formula & space group & functional & result \\
\hline
praseodymium cuprate & Cmce & r²SCAN & antiferromagnetic ordering temperature in the absence of 4f moments 245 K; MFA critical temperature neglecting the 4f magnetic moments 455 K; Curie-Weiss temperature Θ_CW (4f moments not included) -210 K; width of the magnon spectrum 471 meV; fastest spin-wave speed 160 km s⁻¹ \\
double perovskite IrMgSm₂O₆ & - & r²SCAN & antiferromagnetic ordering temperature in the absence of 4f moments 18 K; MFA critical temperature neglecting the 4f magnetic moments 24 K; Curie-Weiss temperature Θ_CW (4f moments not included) 8.2 K; width of the magnon spectrum 21 meV; fastest spin-wave speed 5.0 km s⁻¹; lowest magnon propagation speed 2.1 km s⁻¹ \\
CsTmCoS3 & Cmcm & r²SCAN & antiferromagnetic ordering temperature in the absence of 4f moments 73 K; MFA critical temperature neglecting the 4f magnetic moments 168 K; Curie-Weiss temperature Θ_CW (4f moments not included) -184 K; width of the magnon spectrum 34 meV; fastest spin-wave speed 20 km s⁻¹ \\
ErCuTe₂O₆Br & P2₁/c & r2SCAN+U & antiferromagnetic ordering temperature in the absence of 4f moments 2.9 K; MFA critical temperature neglecting the 4f magnetic moments 15 K; Curie-Weiss temperature Θ_CW (4f moments not included) -15 K \\
neodymium orthoferrite (NdFeO₃) & - & r²SCAN & antiferromagnetic ordering temperature in the absence of 4f moments 640 K; MFA critical temperature neglecting the 4f magnetic moments 869 K; Curie-Weiss temperature Θ_CW (4f moments not included) -803 K; width of the magnon spectrum 100 meV; fastest spin-wave speed 35 km s⁻¹ \\
Fe₄Sm₂Ba₂O₁₁ & Cmmm & r²SCAN & antiferromagnetic ordering temperature in the absence of 4f moments 754 K; MFA critical temperature neglecting the 4f magnetic moments 1090 K; Curie-Weiss temperature Θ_CW (4f moments not included) -1060 K; width of the magnon spectrum 140 meV; fastest spin-wave speed 48 km s⁻¹ \\
SmFe3(BO3)4 & R32 & r2SCAN+U & antiferromagnetic ordering temperature in the absence of 4f moments 37 K; MFA critical temperature neglecting the 4f magnetic moments 66 K; Curie-Weiss temperature Θ_CW (4f moments not included) -107 K; width of the magnon spectrum 8.3 meV; fastest spin-wave speed 3.2 km s⁻¹; lowest magnon propagation speed 2.2 km s⁻¹ \\
NaSmCoWO6 & P21 & r2SCAN+U & antiferromagnetic ordering temperature in the absence of 4f moments 9.9 K; MFA critical temperature neglecting the 4f magnetic moments 13 K; Curie-Weiss temperature Θ_CW (4f moments not included) -13 K; width of the magnon spectrum 2.6 meV; fastest spin-wave speed 1.7 km s⁻¹; lowest magnon propagation speed 1.0 km s⁻¹ \\